Calculated properties

r2SCAN+D3(BJ)-ATM gives orthorhombic perovskite YGaO3 a mean electron mass of 0.47 electron masses.

DFT-HSE06 predicts that a Pb(In) center in BaMgAg2In2 (P-3m1, No. 164) (12.5% Pb) has a density of states within about 0.4 eV of the Fermi level of 0.431 states/eV per atom.